Computed values

With GGA-PBEsol, we obtain for Y$_{3}$SiSe$_{2}$ (I4/mmm, tetragonal) a volume of 23 Å³ per atom.
With HSE, we obtain for AuNaO$_{2}$ (C2/m, monoclinic) (temperature: 300) a lattice thermal conductivity in its best direction at 300 K by the Boltzmann equation in HSE06 of 39.13 W/(m K), a mean lattice thermal conductivity with one isotope of each element at 300 K by the Boltzmann equation in HSE06 of 15.48 W/(m K), a share of the heat-carrying phonons' scattering that is by four-phonon collisions at 300 K by the Boltzmann equation in HSE06 of 15.6 %, a free path beyond which half of the heat is carried at 300 K by the Boltzmann equation in HSE06 of 37.2 nm, a lattice thermal conductivity along a at 300 K by the Boltzmann equation in HSE06 of 2.88 W/(m K) and a lattice thermal conductivity along b at 300 K by the Boltzmann equation in HSE06 of 39.13 W/(m K).
Calculations on Fe$_{8}$Mn$_{6}$V$_{3}$TiSi$_{6}$ (P$\bar{3}$m1, trigonal) with r²SCAN yield a volume of 11 Å³ per atom.
Calculations on Bi2Ti2O7 (P21) with r2SCAN+U yield a density of 7.36 g/cm³ and an energy above competing phases of 19 meV/atom.
With Boltzmann equation in r2SCAN+rVV10, we obtain for CuAu3Ga3AlTe8 (P2) a share of the lattice thermal conductivity that is tunnelling between modes at 300 K by the Boltzmann equation in r2SCAN of 16.57 %, a ratio of the best direction's lattice thermal conductivity to the worst's at 300 K by the Boltzmann equation in r2SCAN of 3.74, a lattice thermal conductivity in its worst direction at 300 K by the Boltzmann equation in r2SCAN of 0.25 W/(m K), a mean width of the phonons, as a share of their frequency, at 300 K by the Boltzmann equation in r2SCAN of 7.47 % and a mean lattice thermal conductivity at 300 K by the Boltzmann equation in r2SCAN of 0.63 W/(m K).
Calculations on La4Ir2Sn3Ge2 (C2/m) with r²SCAN yield a net magnetic moment of 0.0 μB per atom.
With r²SCAN, we obtain for Sb$_{2}$O$_{9}$S$_{2}$ (001) (P4$_{1}$2$_{1}$2, tetragonal) a surface energy of 0.1 J/m².
With r²SCAN, we obtain for W2Si3O12 (R-3c) a calculated band gap of 3.4 eV.
With r²SCAN, we obtain for K2MgSb (P4/nmm) a shear modulus of 8 GPa and a Young's modulus of 19 GPa.
Calculations on MgNi3O4 (Pm-3m) with HSEsol yield a calculated band gap of 4.5 eV.
Calculations on AlRu$_{3}$B$_{2}$ (Pmm2, orthorhombic) (spin-orbit: if heavy) with r²SCAN yield a logarithmic mean energy of the phonons that couple of 27.3 meV and a product of λ and the phonons' mean square energy in r2SCAN, with any correction for spin-orbit coupling of 292 meV².
Calculations on Cu$_{3}$Si (P6$_{3}$/mmc, hexagonal) with r²SCAN yield a density of 7.80 g/cm³, an energy above competing phases of 24 meV/atom, a cohesive energy of 4.14 eV/atom and a states at Fermi level of 0.25 per eV per atom.
With r2SCAN+rVV10, we obtain for VTcS4 (Pbcm) a formation energy of -1.0 eV per atom.
With BSE on r2SCAN, we obtain for Al$_{3}$MgNOF$_{12}$ (Cm, monoclinic) a linear dichroism of the N K edge of 26.27 Mb and a depth of the N K edge's first peak under the conduction band by the Bethe-Salpeter equation of 9.4 eV.
Calculations on GaCoTaLi (F$\bar{4}$3m, cubic) with r2SCAN+rVV10 yield a bulk modulus of 174 GPa.
Calculations on Zr$_{2}$YN$_{3}$ (001) (P4/nmm, tetragonal) with r²SCAN yield a work function of 1.8 eV.
Calculations on Bi$_{8}$BaO (P$\bar{3}$m1, trigonal) with r²SCAN yield a calculated band gap of 0.0 eV.
With r2SCAN, from the Fermi surface, we obtain for Hg$_{3}$Ag (Pm$\bar{3}$m, cubic) a mean plasma frequency of 7.55 eV.
Calculations on ordered Ga$_{2}$Te$_{1.75}$Se$_{1.25}$ (Pm, monoclinic) with HSE yield a calculated least direct gap of 1.93 eV.
With r2SCAN+U, we obtain for Cu$_{3}$PrCePb$_{2}$Sr$_{2}$O$_{10}$ (Cm, monoclinic) a formation energy of -2.2 eV per atom.
With r2SCANh, we obtain for MoTiZnO$_{6}$ (P3, trigonal) a formation energy of -2.4 eV per atom.
With r²SCAN, we obtain for Hf$_{3}$Y$_{2}$N$_{6}$ (C2/m, monoclinic) a bulk modulus of 189 GPa.
Calculations on Mo$_{3}$TiN (P4/nmm, tetragonal) with r²SCAN yield a volume of 13 Å³ per atom.
Calculations on 1T-SiTe$_{2}$ with r²SCAN yield a spin polarisation of the current, negative for the minority spin of 0.00 %, a lowest plasma frequency of any direction of 2.09 eV, a highest plasma frequency of any direction of 4.08 eV, a resistivity times mean free path of 22.9 10⁻¹⁶ Ω m², a resistivity times mean free path, along the best axis of 17.3 10⁻¹⁶ Ω m² and a resistivity times mean free path, along the worst axis of 63.8 10⁻¹⁶ Ω m².